DFT results

Compound & Symmetry & Method & Density of states within about 0.4 eV of the Fermi level [states/eV per atom] \\
\hline
hexagonal Zr$_{3}$Ti$_{2}$Pt$_{3}$ & P6$_{3}$/mcm & HISS & 0.625 \\